SrBi2Se4 [R-3m] / AMSET without the carriers' screening of phonons (r²SCAN's bands fitted to HSE06's, with spin-orbit coupling) / n-type carrier mobility at 600 K computed with AMSET: 64 cm2/V·s / (S²σ)_max (n-type, T = 600 K, AMSET): 2.4 μW/(cm K²) / AMSET-predicted Seebeck coefficient α at 600 K for 10¹⁹ cm⁻³ electron doping: -172 μV K⁻¹ / peak n-type ZT at 600 K with an assumed lattice thermal conductivity: 0.13 / AMSET-calculated n-type mobility at 600 K along the axis with the second-highest mobility: 86 cm2/V·s / intrinsic electron–polar-phonon scattering rate at 600 K: 141.4 per ps
BaRh$_2$B$_2$ [I4/mmm] / phonons alone in r²SCAN, at 300 K / 300 K mean free path of conduction electrons: 12.5 nm / phonon contribution to the electrical resistivity at 300 K: 24.94 μΩ cm
IrTe6Cl3 [R-3c] / strained cells' stresses (r²SCAN+rVV10) / longitudinal elastic constant c$_l$ (input to AMSET): 36 GPa
TlPbPS4 [Pnma] / DFT-HSE06 / calculated band gap E$_g$: 2.76 eV
Zn$_3$MoN$_4$ [Pmn2$_1$] / DFT-r2SCAN / clamped-ion permittivity ε$_∞$ computed with the r2SCAN functional: 7.05
Pt$_2$AgGa [P4/mmm] / DFT-r2SCAN / current spin polarisation (positive for majority spin): 0.00 % / minimum plasma frequency over all directions: 6.62 eV / largest principal value of the plasma frequency tensor: 7.59 eV / electron mean free path–resistivity product λρ_0: 12.2 10⁻¹⁶ Ω m² / ρλ along the best axis: 9.9 10⁻¹⁶ Ω m² / ρ$_{0λ}$ along the worst transport axis: 13.9 10⁻¹⁶ Ω m²
ordered ZnGe$_{0.5}$Si$_{0.5}$N$_2$ [Pmn2$_1$] / DFT-r2SCAN / formation energy from the elements: -0.61 eV/atom
Ti$_5$Al$_2$CN$_2$ [R-3m] / Boltzmann equation in r²SCAN (remark: without scattering by electrons; metallic, and in good metals electrons carry most of the heat; the lattice part leaves out scattering by electrons, so may be too high) / lattice thermal conductivity anisotropy ratio κ$_{max}$/κ$_{min}$ at 300 K (BTE, r2SCAN): 2.49 / minimum over directions of the lattice thermal conductivity κ$_l$ at 300 K from r2SCAN Boltzmann transport: 13.56 W/(m·K) / lattice thermal conductivity (κ$_{xx}$ + κ$_{yy}$ + κ$_{zz}$)/3 at 300 K in r2SCAN: 27.02 W/(m·K)
PaRu$_2$ [Cmmm] / DFT-r2SCAN / compression modulus: 193 GPa
ScZn$_2$Ge [P4/mmm] / DFT-r2SCAN / density ρ: 6.30 g/cm^3 / E$_{hull}$ (compound itself excluded from the hull): 40 meV/atom / DOS at the Fermi level: 0.26 per eV per atom
Bi$_2$O$_2$(SO$_3$) [P1] / r²SCANh / formation energy from the elements: -1.28 eV/atom
Ba2Rh12Sb7 [P-6] / DFT-r2SCAN / cell volume per atom: 19.0 A^3/atom